{"compound": "Sr4Ga9Sn14", "space_group": "I-4, #82", "system": "element: Sr", "method": "a learned potential, harmonic, on a structure that the potential relaxed and DFT didn't", "wavenumber of the lowest-lying q = 0 optical phonon computed with an ML potential (negative for an unstable mode) [1/cm]": 16, "highest Γ-point phonon frequency without LO-TO splitting (machine-learning potential) [1/cm]": 231, "phonon ω_min over cell-doubling q (ML potential, < 0 if imaginary) [1/cm]": -12, "highest phonon frequency from a machine-learned interatomic potential [1/cm]": 231}
{"compound": "Zr2Te", "space_group": "Pnma, #62", "system": "element: Te", "method": "a learned potential, harmonic, on a structure that the potential relaxed and DFT didn't", "wavenumber of the lowest-lying q = 0 optical phonon computed with an ML potential (negative for an unstable mode) [1/cm]": 42, "highest Γ-point phonon frequency without LO-TO splitting (machine-learning potential) [1/cm]": 236, "phonon ω_min over cell-doubling q (ML potential, < 0 if imaginary) [1/cm]": 22, "frequency of the most unstable phonon mode with a machine-learned interatomic potential (negative, or 0 if all modes are stable) [1/cm]": 0, "highest phonon frequency from a machine-learned interatomic potential [1/cm]": 242, "average phonon frequency from a machine-learning interatomic potential [1/cm]": 151}